At the r²SCAN+rVV10 level, a (112̄)-oriented surface of monoclinic manganese(II) thiocyanate [#12] shows a surface formation energy of 0.2 J m-2. According to r2SCAN, the (112) surface of Fe5Si2B [I4/mcm] has a surface formation energy of 2.0 J m-2.